With HISS, we obtain for Al3AgNiPtZr3 [P-62c] a density of electronic states g(E) within roughly 0.4 eV on either side of the Fermi level of 0.379 states/eV per atom.

Calculations on intermetallic ZrCr2Pd9 [P4/mmm] with PBEsol+SOC yield a net spin moment of 0.5 Bohr magnetons per atom.